ωB97M-V//ωB97X-D3(BJ) predicts that the gas-phase dissociation ZnEt(NMe2)⁺ → ZnEt⁺ + NMe2 (remark: not checked against measurements; a structure keeps a stray imaginary mode) has an energy of dissociation at 0 K of 2.60 eV.
ωB97M-V//ωB97X-D3(BJ) gives the gas-phase dissociation Hf(NHMe)(OMe)3⁻ → Hf(NHMe)(OMe)2⁻ + OCH3 (remark: not checked against measurements; the ion is at best metastable) an energy of dissociation at 0 K of 4.20 eV.
ωB97M-V//ωB97X-D3(BJ) predicts that the gas-phase dissociation CuCp(CNMe)⁻ → CuCp + CNMe⁻ (as loosely held pieces) (CNMe: methyl isocyanide) (remark: not checked against measurements; far from the other functionals; the ion is at best metastable; a dipole-bound anion wouldn't show in this basis) has an energy of dissociation at 0 K of 2.18 eV.
ωB97M-V//ωB97X-D3(BJ) gives I⁺ elimination from CHF2I⁺ in vacuum to yield CHF2 (remark: not checked against measurements) an energy of dissociation at 0 K of 2.67 eV.
ωB97M-V//ωB97X-D3(BJ) predicts that RuCl(CO)4⁻(g) → Ru(CO)4(g) + Cl⁻(g) (remark: not checked against measurements) has an energy of dissociation at 0 K of 1.99 eV.
ωB97M-V//ωB97X-D3(BJ) predicts that the gas-phase dissociation Ru(CO)4(NCMe)⁺ → Ru(CO)3(NCMe) + CO⁺ (NCMe: acetonitrile) (remark: not checked against measurements) has an energy of dissociation at 0 K of 8.90 eV.
ωB97M-V//ωB97X-D3(BJ) gives Cu(CO)⁺ formation via neutral loss of CO from Cu(CO)2⁺ in the gas phase (remark: not checked against measurements) an energy of dissociation at 0 K of 1.62 eV.
ωB97M-V//ωB97X-D3(BJ) gives the gas-phase dissociation Rh(allyl)(CO)⁺ → Rh(CO)⁺ + allyl (remark: not checked against measurements; unsure, as CCSD(T) disagrees) an energy of dissociation at 0 K of 3.13 eV.
ωB97M-V//ωB97X-D3(BJ) predicts that I⁺ elimination from InHI2⁺ in vacuum to yield InHI (remark: not checked against measurements) has an energy of dissociation at 0 K of 3.98 eV.
ωB97M-V//ωB97X-D3(BJ) gives the gas-phase dissociation Mo(allyl)(CO)⁻ → Mo(allyl)⁻ + CO (remark: not checked against measurements; a ground state's spin is unsure) an energy of dissociation at 0 K of 1.68 eV.
ωB97M-V//ωB97X-D3(BJ) gives BBr2(SH)⁺ → SH⁺ + BBr2 (gas phase) (remark: not checked against measurements) an energy of dissociation at 0 K of 4.85 eV.
ωB97M-V//ωB97X-D3(BJ) predicts that SrH⁻ → H⁻ + Sr (gas phase) (remark: not checked against measurements) has an energy of dissociation at 0 K of 1.73 eV.
ωB97M-V//ωB97X-D3(BJ) predicts that the gas-phase dissociation ZnF(OH)⁻ → ZnF + OH⁻ (remark: not checked against measurements) has an energy of dissociation at 0 K of 2.93 eV.
ωB97M-V//ωB97X-D3(BJ) predicts that F⁺ elimination from WF3Cl3⁺ in vacuum to yield WF2Cl3 (remark: not checked against measurements) has an energy of dissociation at 0 K of 10.58 eV.
ωB97M-V//ωB97X-D3(BJ) gives the gas-phase dissociation CF3CH2CHF2⁻ (rearranged) → CF3CH2 + CHF2⁻ (parent molecule: 1,1,1,3,3-pentafluoropropane) (remark: not checked against measurements; the ion is at best metastable) an energy of dissociation at 0 K of 2.90 eV.
ωB97M-V//ωB97X-D3(BJ) predicts that HfH4⁻(g) → HfH3(g) + H⁻(g) (remark: not checked against measurements) has an energy of dissociation at 0 K of 3.13 eV.
ωB97M-V//ωB97X-D3(BJ) gives the gas-phase dissociation CF2=CFCH=CH2⁻ → CH2CHCFCF⁻ + F (parent molecule: 1,1,2-trifluoro-1,3-butadiene) (remark: not checked against measurements) an energy of dissociation at 0 K of 3.19 eV.
ωB97M-V//ωB97X-D3(BJ) gives formation of the OH⁻ fragment ion from gas-phase Bi(OH)3⁻ by neutral loss of Bi(OH)2 (remark: not checked against measurements) an energy of dissociation at 0 K of 2.26 eV.
ωB97M-V//ωB97X-D3(BJ) predicts that MoCl4I⁻(g) → MoCl3I(g) + Cl⁻(g) (remark: not checked against measurements) has an energy of dissociation at 0 K of 2.56 eV.
ωB97M-V//ωB97X-D3(BJ) gives the Mn(CO)3⁻ + Cl dissociation channel of isolated MnCl(CO)3⁻ (remark: not checked against measurements; the double hybrid and the other functionals disagree; a ground state's spin is unsure; spin-contaminated) an energy of dissociation at 0 K of 4.98 eV.
ωB97M-V//ωB97X-D3(BJ) gives the gas-phase dissociation CuCl(PMe3)⁺ → CuCl + PMe3⁺ (remark: not checked against measurements; the double hybrid and the other functionals disagree) an energy of dissociation at 0 K of 1.47 eV.
ωB97M-V//ωB97X-D3(BJ) predicts that the gas-phase dissociation Rh(OAc)⁺ → Rh + OAc⁺ (rearranged) (remark: not checked against measurements; a ground state's spin is unsure; an atom's spin-orbit lowering may be too small) has an energy of dissociation at 0 K of 3.56 eV.
ωB97M-V//ωB97X-D3(BJ) gives Al(SH)3⁻(g) → Al(SH)2⁻(g) + SH(g) (remark: not checked against measurements) an energy of dissociation at 0 K of 2.66 eV.
ωB97M-V//ωB97X-D3(BJ) gives the gas-phase dissociation CF3OCF=CF2⁻ → CF3O⁻ + C2F3 (parent molecule: perfluoro(methyl vinyl ether)) (remark: not checked against measurements) an energy of dissociation at 0 K of 0.67 eV.
ωB97M-V//ωB97X-D3(BJ) predicts that the gas-phase dissociation GeH2(NCMe)⁻ (in loosely held pieces) → GeH(NCMe)⁻ (as loosely held pieces) + H (NCMe: acetonitrile) (remark: not checked against measurements) has an energy of dissociation at 0 K of 2.88 eV.
ωB97M-V//ωB97X-D3(BJ) gives the gas-phase dissociation RuCl⁺ → Ru + Cl⁺ (remark: not checked against measurements; unsure, as CCSD(T) disagrees; includes a large, rough spin-orbit shift; an atom's spin-orbit lowering may be too small) an energy of dissociation at 0 K of 8.63 eV.
ωB97M-V//ωB97X-D3(BJ) gives F⁺ elimination from GeH2F2⁺ in vacuum to yield GeH2F (remark: not checked against measurements) an energy of dissociation at 0 K of 10.76 eV.
ωB97M-V//ωB97X-D3(BJ) gives H⁺ elimination from CHFClBr⁺ in vacuum to yield CFClBr (remark: not checked against measurements) an energy of dissociation at 0 K of 6.89 eV.
ωB97M-V//ωB97X-D3(BJ) predicts that the gas-phase dissociation InMe2(OAc)⁺ → InMe2⁺ + OAc (remark: not checked against measurements) has an energy of dissociation at 0 K of 1.83 eV.
ωB97M-V//ωB97X-D3(BJ) predicts that F⁺ elimination from GaF2(NH2)⁺ in vacuum to yield GaF(NH2) (remark: not checked against measurements) has an energy of dissociation at 0 K of 12.50 eV.
ωB97M-V//ωB97X-D3(BJ) gives the gas-phase dissociation TeO(OH)2⁺ → Te(OH)2 + O⁺ (remark: not checked against measurements) an energy of dissociation at 0 K of 7.85 eV.
ωB97M-V//ωB97X-D3(BJ) gives the gas-phase dissociation AgCl(CO)⁺ → AgCl + CO⁺ (remark: not checked against measurements) an energy of dissociation at 0 K of 5.42 eV.